At the scalar-relativistic LDA level, an isolated neutral P–Pd atom pair (lowest-lying state found, unrestricted orbitals) (remark: unlike r2SCAN's) shows a net number of unpaired spins (0.25 Å apart) of 3, a net number of unpaired spins (1.3 Å apart) of 1, a net number of unpaired spins (1.4 Å apart) of 1, a net number of unpaired spins (1.5 Å apart) of 1, a net number of unpaired spins (1.6 Å apart) of 1 and a net number of unpaired spins (1.8 Å apart) of 1. According to rev-vdW-DF2, the reaction MoO2* → MoO* + O* on Si-terminated tetragonal MoSi2(112) precovered with 16.9 Si per nm² (1.24 nm² cell) (remark: this method puts whole depositions too far uphill; the surface itself rearranges; the layer rearranges into a lower form than its reference; the layer has a lower arrangement that the search missed) has a reaction energy (each species adsorbed separately) of -0.03 eV. At the PBEsol on r2SCAN geometries level, indium on a zinc site at an I1-type (0001) stacking fault in OZn (space group P63mc) (in the q = +1 charge state) (remark: not checked against measurements) shows a segregation energy (on the site nearest the fault plane, negative if bound, from the side of the polar fault on which the guest's energy is lower) of 0.017 eV and a segregation energy (on the lowest site near the fault, negative if bound, from the side of the polar fault on which the guest's energy is lower) of 0.004 eV. At the rev-vdW-DF2 level, an ordered monolayer of the alcohol C12H26O (R-OH → RO* + ½ H2, R = dodecyl) on pristine (111) facet of Cu (grafting density 5.21 molecules/nm², 2 per simulation cell) shows a number of gauche bonds in the tails of 0 per cell, a mean number of bonds to the surface of 3 per molecule and a mean bond length from the molecule's O to the surface's Cu of 2.07 Å. At the PBEsol (partly with r2SCAN force constants) + T-matrix and Boltzmann transport level, a boron interstitial defect in GaN (charge state +3, free-carrier scattering neglected, defect concentration 1 × 10²⁰ cm⁻³, directionally averaged) (remark: the same calculation in r2SCAN missed its lab check on dopants that give free carriers; the defect's scattering is probably a little low; from a small supercell, whose images affect the defect strongly; rough, as an atom is too loosely held to be harmonic; the force constants are rough) shows a reduction of the lattice thermal conductivity at 300 K of 80 % and an added thermal resistivity at 300 K of 18 m K/kW. According to r2SCAN+rVV10, H2 adsorbed on a full inhibitor layer of HCOOH (bound by HCOOH → CHO2* + ½ H2; 7.6 per nm²) on clean (0001) surface of ruthenium (1.57 nm² supercell) (remark: this method missed its lab check on layers' densities and losses) has a molecular adsorption energy (negative if bound) of -0.40 eV. At the r2SCAN-D4//ωB97X-D3(BJ) level, the gas-phase dissociative ionization e⁻ + Nb(NMe2) → Nb⁺ + NMe2 + 2 e⁻ (remark: not checked against measurements; an atom's spin-orbit lowering may be too small) shows a thermochemical threshold energy at 0 K of 10.41 eV. According to HSE06 on r2SCAN geometries, an In atom (bonded to 6 O at 2.18 to 2.24 Å) in non-crystalline In–Ga–Zn oxide with [In]:[Ga]:[Zn] = 5:1:6 (pristine structure from quench run 2) (remark: such values missed their lab check, which had only other elements; a learned potential made the glass) has a quadrupole coupling C_Q of ¹¹⁵In of 121 MHz. At the LDA level, Ruddlesden-Popper-type Ca3Hf2O7 ((001) film at +2% biaxial strain, space group Cmc21) (remark: not checked against measurements) shows a strain energy relative to the stress-free cell of 142.9 meV per formula unit and a mean in-plane stress (positive if tensile) of 5.8 GPa. According to r2SCAN, interstitial H in amorphous In-Ga oxide (In:Ga = 3:1) (charge +1, as a hydroxyl whose O is bonded to Ga at 2.05 Å, In at 2.20 Å, In at 2.47 Å, with the next O 1.73 Å from H) (remark: a learned potential made the glass; this method's wavenumbers just missed their lab check) has a harmonic O-H stretch wavenumber of 3028 cm-1, a O-H bond length of 1.000 Å and a Bader charge of H of 0.61 e. At the PBEsol + transition-state theory with r2SCAN vibrations level, the Si vacancy on Mo/Si-terminated A15 Mo3Si(100) (ideal surface with the energetically preferred termination) (remark: the same calculation in r2SCAN missed its lab check on pure metals' adatoms; a lower path may exist) shows a log10 of the defect's own diffusion coefficient in cm²/s at 300 °C (along the slower of two perpendicular surface axes) of -36.6, a log10 of the surface mass-transport diffusivity δD in cm³/s at 100 °C (along the slower of two perpendicular surface axes, stoichiometric crystal) of -102.8, a log10 of the surface mass-transport diffusivity δD in cm³/s at 300 °C (along the slower of two perpendicular surface axes, stoichiometric crystal) of -69.3 and a log10 of the surface mass-transport diffusivity δD in cm³/s at 400 °C (along the slower of two perpendicular surface axes, stoichiometric crystal) of -60.0. At the LAK on r2SCAN geometries level, an O atom (bonded to 2 In and 2 Zn; 2.96 Å from the defect) at an O vacancy (charge +2; the missing O was bonded to 2 In, 1 Ga and 1 Zn; nearest metals In at 2.3 Å, Zn at 2.4 Å, In at 2.4 Å, Ga at 2.7 Å and Zn at 3.2 Å) in amorphous InGaZnO4 (cooled at 3 K/ps) (remark: such values missed their lab check; a learned potential made the glass) shows a quadrupole coupling C_Q of ¹⁷O of -2.67 MHz.